Computed values

| Crystal | Symmetry | System | Theory | Result |
|---|---|---|---|---|
| Gd2NBr2 | No. 164 | - | r2SCAN+rVV10 | exfoliation energy 16.2 meV Å⁻² |
| Li8TaNb7O24 | No. 146 | Rh(Ta) | r2SCAN, against HSE06's band edges | defect donor level below the conduction band edge 3.11 eV; acceptor ionization energy ΔEA from the valence band edge 2.21 eV; distance of the deepest charge transition level from the closer band edge 2.51 eV; defect PL peak position 1.84 eV; classical carrier capture barrier ΔEb 1.23 eV |
| B2 ScIr | No. 221 | - | DFT (PBEsol) | ρ 12.14 g/cm^3; energy relative to the most stable decomposition products -113 meV/atom; DOS(EF) 0.22 per eV per atom |
| BaSr5O6 | No. 12 | - | the study of doping limits (r2SCAN, against HSE06's band edges) | upper limit of the Fermi level under n-type doping, measured down from the CBM -0.09 eV; p-type pinning level E_pin − E_VBM 0.23 eV |
| LuInO3 | No. 185 | (10-10)-oriented surface | r2SCAN meta-GGA | γ_surf 1.24 J/m2 |
| L10 TiGa | P4/mmm | - | DFT-LDA | total magnetic moment per atom 0.00 Bohr magnetons per atom |
| CsYS2 | R-3m | - | r2SCAN+rVV10 | total magnetic moment per atom 0.00 Bohr magnetons per atom |
| TmNiB4 | Pbam | (211) surface | RPBE | DFT-RPBE adsorption energy E_ads of S -2.06 eV |